DFT results

With PET-OMAD-S (machine-learned potential), we obtain for the (11-20) facet of CaIn₂LaPt₄ (P-6m2) (slab thickness = 4.6 Å) a surface energy of 1.0 J/m2.
With PBEsol, we obtain for a (100) film of Hf₂IrSi₂ (thickness ≈ 8 Å, indices referred to the ordered cell, Ru substituted for the outermost Ir) a work function of 4.4 eV.
With PBEsol, we obtain for a (110) film of AlMn₂Mo (thickness ≈ 8 Å, Sn substituted for the outermost Al) a mean distance to the nearest neighbour of 2.478 Å, a height between the outermost atoms of 7.302 Å and a distance from a replaced site to the nearest atom of the rest of the film of 2.648 Å.
With HSE06, we obtain for Si_Al in Al₃Ti₄ (Cmmm) (1 out of 12) a density of states within about 0.4 eV of the Fermi level of 0.433 states/eV per atom.
With r2SCAN, we obtain for Al₂N₅Sc₂Y (C2/m) a volume of 11 Å³/atom.
Calculations on v_Ni (q = 0) (next to 1 Co, 7 Cu and 4 Ni) in CoCu₅Ni₂ (Pm) (32-atom simulation cell) with r2SCAN+rVV10 yield a density of states within about 0.4 eV of the Fermi level of 0.621 states/eV per atom, a spin polarisation near the Fermi level of -47.38 %, a net spin moment of the cell of 11.12 μB and a largest spin moment on one atom of 2.056 μB.
Calculations on Al₂MoNb (P4mm) with PBEsol yield a density of states within about 0.4 eV of the Fermi level of 0.694 states/eV per atom, a shear modulus (Hill average) of 67.78 GPa, a Young's modulus (Hill average) of 177.6 GPa, an energy of mixing from MoAl and NbAl in the P4/nmm structure of 0.868 meV/atom, a Poisson's ratio (Hill average) of 0.310 and a longitudinal speed of sound in a polycrystal of 6.247 km/s.
Calculations on the (100) facet of AgAu₃In₅ (I-4m2) (slab thickness = 9.2 Å) with PBEsol yield a density of states within about 0.2 eV of the Fermi level of 0.417 states/eV per atom.